Computed values

PET-OMat-S (machine-learned potential) run on Ti4GeSi7 (C2), -1.2% uniaxial strain along [001] finished: ΔE vs. the undeformed cell = 2.113 meV per atom, uniaxial normal stress (compression negative) = -4.087 GPa